Calculated properties

formula	symmetry	system	functional	remark	result
cubic Sc2O3	Ia-3	Mg on Sc's site next to interstitial H, charge 0, on the Sc site with 6 O at 2.08 to 2.16 Å, atom: Mg with 1 H at 2.02 Å and 6 O at 2.05 to 2.19 Å, part of the defect	r2SCAN ΔSCF	such values missed their lab check, which had only other elements; the frozen core may make Mg's shifts 10 to 20% too large	Mg 2p XPS chemical shift vs. Mg on the Sc site (q = -1) 0.40 eV; initial-state contribution to the Mg 2p core-level shift relative to substitutional Mg on the Sc site in charge state -1 0.42 eV; final-state component of the Mg 2p CLS (vs. Mg_Sc with q = -1) -0.02 eV
quartz (silicon dioxide)	P3$_{2}$21	Mg–Na complex ($\mathrm{Mg_{Si}}$–$\mathrm{Na_{i}}$), charge -1, atom: Mg with 4 O at 1.84 to 1.94 Å and 1 Na at 2.63 Å, part of the defect	HSE06 ΔSCF on r2SCAN geometries	such values missed their lab check, which had only other elements; the frozen core may make Mg's shifts 10 to 20% too large	Mg 2p XPS chemical shift vs. Mg on the Si site (q = -2) 1.32 eV
β-gallium(III) oxide	C2/m	F–Mg complex ($\mathrm{F_{O}}$–$\mathrm{Mg_{Ga}}$), charge 0, on the O site with 3 Ga at 1.84 to 1.94 Å and the Ga site with 6 O at 1.94 to 2.07 Å, atom: Mg with 5 O at 1.97 to 2.11 Å and 1 F at 2.11 Å, part of the defect	PBEsol ΔSCF on r2SCAN geometries	such values missed their lab check, which had only other elements; the frozen core may make Mg's shifts 10 to 20% too large	Mg 2p XPS chemical shift vs. Mg on the Ga site (q = -1) 0.76 eV